D019 Mg3Y [P63/mmc], neutral Mg interstitial, 24-atom cell, Y-rich / DFT-PBEsol / formation enthalpy 1.57 eV
Fe6CoPt2Ni [P4mm], (110) surface, 5.8 Å film / DFT (r2SCAN) / total magnetic moment per atom 2.15 μB/atom
Pt8Ga [I4/mmm] / PET-OMat-S (machine-learned potential) / heat of formation -0.19 eV/atom
BaGaGeSb3 [P21/m] / optB86b-vdW (remark: doubtful: it includes the strain energy of another functional's geometry) / heat of formation -0.30 eV/atom
triniobium octabromide, W incorporated on the Nb sublattice in a sheet, 1 in every 9 substituted / r²SCAN+SOC / vacuum work function 4.52 eV
MgAg2SiSe4 [I-42m], Ge incorporated on the Si sublattice, 1 in every 4 substituted / hybrid DFT (HSE06) / calculated largest energy gap near the Fermi level 1.608 eV / calculated energy of the lowest unoccupied state relative to the highest occupied state 1.608 eV
Mg4Ag5Zn, (110) thin film, around 9 Å in thickness / DFT (r2SCAN) / vacuum work function 4.13 eV
manganese ditelluride [Cmcm], neutral Te antisite on the Mn site, supercell of 24 atoms / PBEsol+DMFT / largest long-lived d-shell local moment in the paramagnetic state 3.406 μ_B / largest unscreened (instantaneous) d-shell local moment 3.584 μ_B
InAl4N5 [I-4] / MGGAC / average electron effective mass 0.30 m_e
Ba4GeP [Fddd] / HSE03 / density of states N(E) averaged over approximately E_F ± 0.4 eV 0.488 states/eV per atom
ZrCuAl2 [P4/mmm], Zn incorporated on the Al sublattice, 1 in every 16 substituted / hybrid DFT (HSE06) / density of states N(E) averaged over approximately E_F ± 0.4 eV 0.315 states/eV per atom
ZrGa2Al3 (001) [C2/c], 15.6-Å-thick slab / PET-MAD-S 1.6 (machine-learned potential) / E_surf 0.96 J m⁻²
ZrPdIn2 [Cmcm], (001) surface, 3.5 Å film / hybrid DFT (HSE06) (remark: doubtful: it includes the strain energy of another functional's geometry) / E_surf 1.59 J m⁻²
NbAu6Ni [P4/mmm] / DFT (r2SCAN) / density of states N(E) averaged over approximately E_F ± 0.4 eV 1.157 states/eV per atom / highest spin moment of any atom 0.000 μ_B
CoRuP2 (001) [P21/m], 11.5-Å-thick slab / hybrid DFT (HSE06) / vacuum work function 5.37 eV
beta-plumbic oxide (001) [P42/mnm], 3.4-Å-thick slab / optPBE-vdW / ionization potential (IP) 8.02 eV
La2Au4InGa3 [P-4m2] / HISS / density of states N(E) averaged over approximately E_F ± 0.4 eV 0.393 states/eV per atom
V3C2 [Cmcm] / DFT-PBEsol / bulk elastic modulus 295 GPa
CaMnF6 [R-3], neutral Mn antisite on the Ca site, 32-site supercell, all Δμ = 0 relative to the elemental phases / DFT (r2SCAN) / formation enthalpy 3.82 eV
Mg5Rh6Bi (010) [Cmmm], 6.6-Å-thick slab / DFT (r2SCAN) / calculated band gap 0.00 eV
famatinite Cu3SbS4, Ge incorporated on the S sublattice, 1 in every 16 substituted / r²SCAN-L / density of states N(E) averaged over approximately E_F ± 0.4 eV 0.353 states/eV per atom
CaCo2Sn2 [I4/mmm], (101) surface, 11.7 Å film / DFT (r2SCAN) / density of states N(E) averaged over approximately E_F ± 0.2 eV 0.789 states/eV per atom
Cr2As (001) [P4/nmm], 6.2-Å-thick slab / DFT (LDA) / total magnetic moment per atom 0.33 μB/atom
Hf3PtCu2Zn3 (10-10) [P-62m], 17.7-Å-thick slab / GAM / density of states N(E) averaged over approximately E_F ± 0.2 eV 0.993 states/eV per atom
HgSnS [P3m1], (11-20) surface, 7.9 Å film / DFT (r2SCAN) / CBM depth below vacuum 3.61 eV
Zr4Co7Ge3Si3 [R3m], neutral Co vacancy (12-fold site), supercell of 34 atoms / DFT (LDA) (remark: doubtful: the average over energy may be far from the value at the Fermi level itself, and can even change the other way) / density of states N(E) averaged over approximately E_F ± 0.4 eV 0.550 states/eV per atom
SnGe5C2 [Cm], Al incorporated on the C sublattice (next to 2 Ge and 2 Sn), 1 in every 8 substituted / hybrid DFT (HSE06) (remark: doubtful: it includes the strain energy of another functional's geometry) / substitution energy E_sub 0.18 eV
Lu4C3 [I-43d] / DFT (r2SCAN) / volume 15.6 Å3/atom
Ca3Al3Si2TaO14 [P321], neutral Ca vacancy, 46-atom cell / DFT-PBEsol / calculated largest energy gap near the Fermi level 4.266 eV / calculated energy of the lowest unoccupied state relative to the highest occupied state 0.000 eV
SrCoGe2 (11-20) [R-3m], 8.0-Å-thick slab / DFT (r2SCAN) (remark: doubtful) / vacuum work function 3.44 eV
NiGeO3 (0001) [R-3], 18.2-Å-thick slab / hybrid DFT (HSE06) / E_surf 0.83 J m⁻²
La3Al4Ge2 [C2/m] / DFT-PBEsol / unit-cell parameter a 11.45 angstrom / lattice parameter b 4.325 angstrom / lattice parameter c 8.665 angstrom / mass per unit volume 5.281 g/cc / mean nearest-neighbour (NN) spacing 2.748 angstrom / β angle of the conventional unit cell 100.9 degrees